## Pb3CuO4 (Cmcm)
r2SCAN+rVV10 results
electron effective mass m*: 1.50 m_e